DFT results

According to r2SCAN on r2SCAN+rVV10 geometries, 2H-phase MoS2 (P63/mmc) with 2.08% Ge-for-S substitution (dopant concentration 7.7×10²⁰ cm⁻³) (bulk layered crystal, periodic array of neutral dopants, at the undoped r2SCAN+rVV10 lattice, no spin-orbit coupling) (remark: not checked against measurements) has a conduction-band shift ΔEc relative to the undoped crystal, aligned at the host cores of 0.010 eV, an unfolded weight at the conduction band edge Ec of 95 % and a percentage contribution of germanium to the conduction band minimum (CBM) of 0.2 %.
According to HSE06 on r2SCAN+rVV10 geometries, 2H-phase MoS2 (P63/mmc) with 2.08% N-for-S substitution (dopant concentration 7.7×10²⁰ cm⁻³) (bulk layered crystal, periodic array of neutral dopants, at the undoped r2SCAN+rVV10 lattice, no spin-orbit coupling) (remark: not checked against measurements; its carriers are neither clearly free nor bound) has a conduction-band shift ΔEc relative to the undoped crystal, aligned at the host cores of 0.066 eV, an unfolded weight at the conduction band edge Ec of 95 % and a percentage contribution of nitrogen to the conduction band minimum (CBM) of 0.3 %.
At the r2SCAN on r2SCAN+rVV10 geometries level, 2H-MoTe2 (P63/mmc) containing 1.6×10²¹ cm⁻³ substitutional Sb_Te defects (6.25% of Te sites) (bulk layered crystal, periodic array of neutral dopants, at the undoped r2SCAN+rVV10 lattice, no spin-orbit coupling) (remark: not checked against measurements; its carriers are neither clearly free nor bound) shows a conduction-band shift ΔEc relative to the undoped crystal, aligned at the host cores of 0.060 eV, an unfolded weight at the conduction band edge Ec of 94 % and a percentage contribution of antimony to the conduction band minimum (CBM) of 1.0 %.
According to LAK on r2SCAN geometries, R3m InGaZnO4 with 11.1% of the Ga atoms replaced by Mn (1.4×10²¹ cm⁻³) (crystal with Ga and Zn in separate layers, periodic array of neutral dopants, at the undoped r2SCAN lattice, no spin-orbit coupling) (remark: not checked against measurements) has a conduction-band shift ΔEc relative to the undoped crystal, aligned at the host cores of 0.097 eV, an unfolded weight at the conduction band edge Ec of 97 %, a percentage contribution of manganese to the conduction band minimum (CBM) of 1.9 % and an Ec(minority spin) − Ec(majority spin) of 0.029 eV.
According to TASK on r2SCAN geometries, vanadium-doped silicon (Fd-3m) with a substitutional dopant concentration of 3.9×10²⁰ cm⁻³ (0.781 at.%) (periodic array of neutral dopants, at the undoped r2SCAN lattice, no spin-orbit coupling) (remark: not checked against measurements; its carriers are neither clearly free nor bound) has a conduction-band shift ΔEc relative to the undoped crystal, aligned at the host cores of 0.036 eV, an unfolded weight at the conduction band edge Ec of 88 %, a percentage contribution of vanadium to the conduction band minimum (CBM) of 6.4 % and an Ec(minority spin) − Ec(majority spin) of 0.000 eV.
According to r2SCAN on r2SCAN+rVV10 geometries, HfS2 (P-3m1) with P on 5.56% of the S sites (1.7×10²¹ cm⁻³) (bulk layered crystal, periodic array of neutral dopants, at the undoped r2SCAN+rVV10 lattice, no spin-orbit coupling) (remark: not checked against measurements; its carriers are neither clearly free nor bound) has a conduction-band shift ΔEc relative to the undoped crystal, aligned at the host cores of 0.072 eV, an unfolded weight at the conduction band edge Ec of 99 %, a percentage contribution of phosphorus to the conduction band minimum (CBM) of 1.7 % and an Ec(minority spin) − Ec(majority spin) of 0.008 eV.
According to LAK on r2SCAN geometries, P63mc 4H-SiC with 6.25% Be occupancy of the C sublattice (3.0×10²¹ cm⁻³) (periodic array of neutral dopants, site beside 4 Si (quasi-cubic), at the undoped r2SCAN lattice, site symmetry 3m, no spin-orbit coupling) (remark: not checked against measurements; another form is close in energy, and other methods may prefer it) has a conduction-band shift ΔEc relative to the undoped crystal, aligned at the host cores of 0.184 eV, an unfolded weight at the conduction band edge Ec of 93 %, a percentage contribution of beryllium to the conduction band minimum (CBM) of 1.9 % and an Ec(minority spin) − Ec(majority spin) of 0.016 eV.
According to HSE06 on r2SCAN+rVV10 geometries, 2H-phase MoS2 (P63/mmc) with 4.17% Os-for-Mo substitution (dopant concentration 7.7×10²⁰ cm⁻³) (bulk layered crystal, periodic array of neutral dopants, at the undoped r2SCAN+rVV10 lattice, site symmetry mm2, no spin-orbit coupling) (remark: not checked against measurements) has a conduction-band shift ΔEc relative to the undoped crystal, aligned at the host cores of -0.020 eV, an unfolded weight at the conduction band edge Ec of 71 % and a percentage contribution of osmium to the conduction band minimum (CBM) of 1.0 %.